Simulation summary

When Ce-alloyed polar Pca2₁ ZrO₂ with Ce on 6.25% of cation sites (biaxially strained (+1%) (001) film, single Zr₃₀Ce₂O₆₄ SQS, coherent polarization reversal, O-crossing path through Pbcm (cation planes traversed)) is calculated with DFT (LDA) (remark: the same calculation in r2SCAN+rVV10 missed its lab check; real films switch at far lower fields), the intrinsic coercive field from the path's steepest slope (forward) is 13.6 MV/cm and the intrinsic coercive field from the path's steepest slope (backward) is 13.6 MV/cm. We ran DFT (r2SCAN) on layered hexagonal (held flat) GaN with Zn on 8.33% of the cation sites and Hf on 8.33% of the cation sites (stress-free, one quasi-random Ga40Zn4Hf4N48 cell) (remark: not checked against measurements) and found that its lattice constant a is 3.344 Å and its lattice constant c is 4.750 Å. When solute Cu atoms in NTa [No. 187] (rich limits from the elemental reference phases or the onset of spontaneous vacancy formation, neglecting secondary compound phases) is calculated with RPBE on r²SCAN geometries (remark: the same calculation in r2SCAN missed its lab check), the equilibrium activation energy of diffusion by Ta vacancies, from its most stable site (Ta-rich) is 5.27 eV and the equilibrium activation energy of diffusion by Ta vacancies, from its most stable site (N-rich) is 3.39 eV. When the vacancy-vacancy pair (V_C–V_Si) in 4H-CSi [No. 186] (4H polytype, charge -3, spin 1/2, on the hexagonal site of C and the quasi-cubic site of Si, about Cs symmetry, nucleus: Si with 4 C at 1.87 to 1.90 Å, 6.2 Å from the atom with the most spin, mean of 2 alike) is calculated with PBEsol on HSE06 geometries (remark: the isotropic part lacks core polarization), the isotropic ²⁹Si hyperfine coupling a is -17.0 MHz and the axial ²⁹Si hyperfine coupling b (A∥ = a + 2b) is -1.15 MHz.